Calculated properties

According to r²SCAN, Zr2NbGe (P4/mmm) has an average interband ε₂ between 800 and 2500 nm of 39.
At the r2SCAN+rVV10 level, C14H15IO4S (P-1) shows a VB1–VB2 splitting of 0.02 eV.
According to r²SCAN, IK2O6Sc (R-3m) has an average Bader charge of K of 0.87 e, an average Bader charge of Sc of 2.10 e, an average Bader charge of I of 3.67 e and an average Bader charge of O of -1.25 e.
According to r²SCAN, In4Ni4Y3 (Immm) has a DOS(E_F) of 0.67 per eV per atom.
According to r²SCAN, KIF6 (R-3) has a m_e* (∥ ab) of 3.9 m_0 and a conduction-band effective mass along c of 3.3 m_0.
According to r2SCAN+U, CrO12SbSe4 (P21/c) has a formation enthalpy of -1.24 eV/atom.
According to r²SCAN, Cr2N6Sr5 (C2/c) has an energy above the convex hull of 67 meV per atom, an E_coh per atom of 4.40 eV/atom and a crystal density of 4.70 g cm⁻³.
According to r2SCAN shifted to the HSE06 gap, As4Ba3Li4 (Immm) has a calculated blueshift of the absorption onset from the bandgap of 1.04 eV, a photon energy hν at the 10 per micron onset of direct absorption of 2.70 eV, an α_dir(589 nm) of 6.8 per μm and a photovoltaic efficiency limit of a 0.5 μm film from direct optical transitions of 8.4 %.
At the r²SCAN level, NpNb2O8 (C2/m) shows a Np–O nearest-neighbor distance of 1.79 Å and a Nb–O nearest-neighbor distance of 1.84 Å.
At the r2SCAN+rVV10 level, At6Cs2Te (Fm-3m) shows a Cs-site V_zz of 0.00 ×10²¹ V/m², a Te-site V_zz of 0.00 ×10²¹ V/m², an At-site V_zz of 138 ×10²¹ V/m² and an electric field gradient asymmetry η at the astatine nucleus of 0.00.
According to r²SCAN, CoCuLa2 (P21/m) has a plasma frequency ω_p of 2.61 eV, a Fermi-surface rms average of v_F of 3.05 ×10⁵ m/s, a bulk resistivity × electron mean free path of 23.9 ×10⁻¹⁶ Ω m², a lowest free-carrier plasma energy of 2.27 eV, a largest intraband plasma frequency of 2.88 eV and a product of resistivity and electron mean free path along the most favourable axis of 19.4 ×10⁻¹⁶ Ω m².
At the r²SCAN level, CaMg2 (P63/mmc) shows a worst-axis ρ_0λ of 17.8 ×10⁻¹⁶ Ω m².